{"formula": "RhCl3 on Rh(111) with 23.8 preadsorbed B atoms per nm²", "case": "in-plane cell area 1.01 nm²", "xc": "rev-vdW-DF2", "remark": "the surface itself rearranges; the layer rearranges into a lower form than its reference; an adsorbed state may be short-lived; it may split as it lands; the layer has a lower arrangement that the search missed", "closest Rh(ads)–B(surf) contact [Å]": 2.08, "closest Cl(ads)–B(surf) contact [Å]": 1.81, "longest Rh-Cl bond length in the adsorbate [Å]": 2.82}
{"formula": "an O vacancy near the interface of Al2O3 on In-terminated InP(001)", "case": "1.1 Å into the amorphous Al2O3 from interface 1, the upper cation-terminated (001) face of InP against Al2O3, at a site bonded to 2 Al + 1 In", "xc": "HSE", "remark": "one site in one model", "net spin moment of the cell at charge 0 [μB]": 0.00, "shortest Al–In separation across the vacancy, charge state 0 [Å]": 3.60}
{"formula": "amorphous In-Ga-Zn oxide (In:Ga:Zn = 1:3:2)", "case": "Ga atom (bonded to 4 O; 3.06 Å from the defect) at interstitial H (charge -1; as H on metal; nearest metals Zn at 1.8 Å, In at 2.0 Å, Zn at 2.0 Å, Ga at 3.1 Å and Zn at 3.6 Å)", "xc": "r²SCAN", "remark": "such values missed their lab check; a learned potential made the glass; usually not the lowest form at this charge; includes a lasting rearrangement of the glass; the sign means little, as η is near 1", "quadrupole interaction constant C_Q of the ⁷¹Ga nucleus [MHz]": 8.3, "ηQ": 0.94}
{"formula": "wurtzite-type Al0.67Sc0.33N(0001) capacitor with Ti-terminated TiN(111) electrodes at zero bias", "case": "8 cation planes thick, ordered alloy with zigzag chains of the rarer cation, rock-salt TiN strained to fit the film, abrupt single-domain model, polarized from bottom to top, with one N vacancy in the layer of cation plane 6 from the bottom, one per 55 Å², neutral cell", "xc": "r2SCAN+rVV10", "remark": "not checked against measurements; the electrode is strained by up to 5.6%", "defect formation energy of the vacancy (chemical potential from N2 at 0 K, no correction applied) [eV]": 4.70, "electron donation from the defect to the bottom electrode (BE) atoms by Bader partitioning": 0.16, "Bader electron transfer from the defect to the top electrode atoms": -0.01}